Simulation summary

formula  space group  case  theory  remark  calculated energy band gap [eV]  expt.
Mg2AgInSe4  I-42m  +0.75% biaxial strain in the (100) plane  HSE06 hybrid DFT  -  2.13  -
tetragonal ZnLaSi  I4_1md, tetragonal  -  HSE03  -  0.00  -
hexagonal Ag3Pt2La  P6/mmm, hexagonal  -  HSE06 hybrid DFT  -  0.00  -
tetragonal AuY2LiO2Te2  P-4m2, tetragonal  -  HISS  -  1.66  -
LaGe  Pnma  on the lattice of ZrGe  HISS  -  0.00  -
rhombohedral silver aluminum ditelluride  R-3m, rhombohedral  -  HSE12s  -  0.00  AgAlTe2 (chalcopyrite, I-42d): band gap 2.27 eV (direct)
ZnCd2S3  Cmc21  -  rSCAN  -  1.75  -
orthorhombic IrCoGe2  Pmn2_1, orthorhombic  uniaxially strained by +2% along [010]  HSE06 hybrid DFT  doubtful: it relaxed to a cell whose proportions differ from the given one's by over 8%  0.00  -
tetragonal Ir3Ti2Sr  P4/mmm, tetragonal  -  DFT (PBEsol)  -  0.00  -
rhombohedral Sn2SrN2  R-3m, rhombohedral  -  HSE06+D3(BJ)  -  1.57  -
zincblende zinc monosulfide  F-43m, cubic  uniaxially strained by +1% along [110]  DFT-LDA  -  2.11  unstrained ZnS (zinc blende, F-43m): band gap 3.7 eV
tetragonal copper aluminium ditelluride  I-42d, tetragonal  -  r2SCAN meta-GGA  -  1.65  band gap 2.06 eV (chalcopyrite, 300 K)
monoclinic Ga2In2TeSeS2  Cm, monoclinic  -  r²SCAN+D3(BJ)  -  1.05  -
orthorhombic Co2MoNb2Ta  Fmm2, orthorhombic  -  HSE06 hybrid DFT  -  0.00  -
HfTi3Ta4Ge4  I4mm  -  DFT-LDA  -  0.00  -
tetragonal SnSiO4  I-4, tetragonal  -  HSE12  -  5.77  -
GaBi  P4/nmm  -  DFT (PBEsol)  -  0.00  -
VZn3  Pm-3m  -  r2SCAN meta-GGA  -  0.00  -
TiSSe  P63mc  on the lattice of SnSSe  HSE06+D3(BJ)  -  0.90  -
CoPt3  C2/m  +3.6% biaxial strain in the (001) plane  HSE06 hybrid DFT  -  0.00  -
trigonal W2Ta2CN3  P3m1, trigonal  -  DFT (PBEsol)  -  0.00  -
orthorhombic cobalt sulfoantimonide  Pca2_1, orthorhombic  -  r²SCAN+rVV10  -  0.73  CoSbS (Pbca): band gap 0.69 eV (undoped, from high-temperature resistivity, Arrhenius fit of resistivity)
monoclinic In5P4Sb  Cm, monoclinic  -  Hartree-Fock  -  5.87  -
orthorhombic GeSi3  Pmn2_1, orthorhombic  -  HSE06 hybrid DFT  -  1.09  -
tetragonal NiRuMo2  I4/mmm, tetragonal  -  HSE06 hybrid DFT  -  0.00  -
tetragonal scandium orthotantalate  I-4m2, tetragonal  -  DD-PBE0  -  4.88  -
monoclinic Zn3MgHg2S6  Cm, monoclinic  -  r2SCAN meta-GGA  -  1.27  -
MgGe3O4  I4mm  -  HSE06 hybrid DFT  -  2.57  -
rhombohedral PtPdCl6  R-3, rhombohedral  -  SG4  -  0.00  -
Mg2CdS3  Cc  -  r2SCAN meta-GGA  -  3.09  -
ZnCd3Sb4P4  P1  -  r²SCAN+SOC  -  0.39  -
trigonal InPbCsCl6  P312, trigonal  uniaxially strained by -2.4% along [11-20]  DFT (PBEsol)  -  3.31  -